According to r2SCAN with a full core hole, an O atom (neighbours In at 2.08 Å (which has 5 O), In at 2.12 Å (5 O), In at 2.33 Å (6 O), In at 2.34 Å (6 O)) in underdense amorphous InGaZnO4 of density 5.53 g/cm³ (undefected host, quenched structure no. 1, broadening width 1 eV, energies corrected to reproduce the experimental peak in ZnO) (remark: not checked against measurements; a learned potential made the glass) has an O K-edge XAS peak cross-section (1st of 2 peaks) of 1.27 Mb and a σ_peak (O K-edge, 2nd of 2 peaks) of 0.60 Mb.